Task: estimate the r2SCAN+rVV10 result for the etch step (*Ge)(*Si)(*SiH)SiH + H(g) → (*Si)(*SiH)SiH2 + *Ge• (H• breaking the Si-Ge back bond, from the Si side; Ge in place of one of the site's Si neighbours) on Si(100)-(2×1) surface with every surface dimer terminated by one H per atom (cell area 1.18 nm²) (remark: this method missed its lab check on barriers; no saddle was found; semilocal DFT tends to lower or remove radicals' barriers).
Answer: ΔE‡ relative to the initial state 0.00 eV

Q: What does rev-vdW-DF2//r2SCAN+rVV10 give for the reaction OctSH → C8H17S* + H* (by C-H scission; OctSH = 1-octanethiol) on clean W(110) (supercell area of 1.48 nm²) (remark: r2SCAN+rVV10 missed its lab check on barriers; crowded by its periodic images)?
A: The transition-state energy relative to the adsorbed state is 0.83 eV and the ΔE‡ relative to the separated reactants is -1.44 eV.

Q: What does HSE06-D3(BJ)//r2SCAN+rVV10 with a ωB97M-V cluster correction give for the etch step (*Ge)SiI3 + I2(g) → *GeI + SiI4(g) (I2 breaking the last Si-Ge back bond) on slab of Ge(111) whose top-layer atoms are each capped with one H (in-plane cell area of 1.25 nm²) (remark: r2SCAN+rVV10 missed its lab check on barriers; a lower path may exist)?
A: The ΔE‡ relative to the adsorbed reactants is 2.15 eV, the saddle-point energy relative to the separated-reactant asymptote is 1.57 eV, the reverse barrier from the adsorbed products is 3.32 eV and the overall reaction barrier, taken as the greatest climb from any state to a later one on the energy profile including desorption is 2.15 eV.

Q: What does HSE06-D3(BJ)//r2SCAN+rVV10 with a ωB97M-V cluster correction give for the etch step (*O)SiF3 + PF5(g) → *OPF4 + SiF4(g) (PF5 breaking the last Si-O back bond; once the site has reacted with 2 HF) on amorphous SiO2 with 4.1 OH per nm² (at the Si that starts bonded to F at 1.56, F at 1.57, F at 1.57 and O at 1.60 Å, whose 1.60 Å bond breaks, 1.45 nm² cell) (remark: r2SCAN+rVV10 missed its lab check on barriers; one patch of a glass that a learned potential made; one site of one small amorphous model; the surface is metastable, as it has a lower form)?
A: The ΔE‡ relative to the adsorbed reactants is 1.26 eV, the saddle-point energy relative to the separated-reactant asymptote is 0.91 eV, the reverse barrier from the adsorbed products is 1.07 eV and the overall reaction barrier, taken as the greatest climb from any state to a later one on the energy profile including desorption is 1.26 eV.